Simulation summary

With r2SCAN meta-GGA, we obtain for InAlO₃ in Pnma, no. 62 a maximum phonon frequency of 759 1/cm, a highest zone-center longitudinal optical phonon frequency of 759 1/cm, an average phonon frequency ⟨ω⟩ of 402 1/cm, a θ_D (from mean phonon frequency) of 771 K, a widest gap in the phonon density of states of 0 1/cm and a zero-point vibrational energy (ZPVE) of 74.8 meV atom⁻¹.
With r2SCAN+rVV10, we obtain for PtSn₃S₈ in R3̄m, no. 166 (for T = 600 K) an ω at 50% κ_ph accumulation of 54 1/cm and an ω at 90% κ_ph accumulation of 119 1/cm.